compound, case, functional, remark, result
N at the Σ17 (530)[001] symmetric tilt grain boundary in bcc W, "interstitial, 3.42 solute atoms per nm²", LAK + Landauer transport, the same calculation in r2SCAN missed its lab check on pure metals' clean boundaries; the solute changed the boundary's structure; the functionals differ widely on the added resistance; may not be converged, specific resistance added to the clean boundary's -0.1 fΩ m²; specific resistance 1.67 fΩ m²; mean electron reflection probability 55.1 %; Landauer conductance per area 0.3294 ×10¹⁵ S/m²
m-ZrO2, "oxygen–hafnium complex (O_i–Hf_Zr), charge +1, spin 1/2, about C1 symmetry, nucleus: O with 3 Zr at 2.07 to 2.15 Å and 1 O at 2.23 Å, 2.23 Å from the atom with the most spin", r2SCAN on HSE06 geometries, this charge is never the stable one; in a test radical the isotropic part was over 25% off the all-electron value, isotropic ¹⁷O hyperfine coupling a -37.0 MHz; axial ¹⁷O hyperfine coupling b (A∥ = a + 2b) -31.8 MHz